Crystal  Case  Method  Remark  Δμ$_{spin}$ of the ferromagnetic slab (coated − uncoated) [μB per molecule]
bare Co(0001) surface  ordered monolayer of the alkyne C10H18 (R-C≡CH → RCC* + ½ H2, R = octyl), Γ = 3.81 molecules nm⁻², 1/cell  optB88-vdW on rev-vdW-DF2 geometries  not checked against measurements; uncertain by about 0.2 μB  -1.8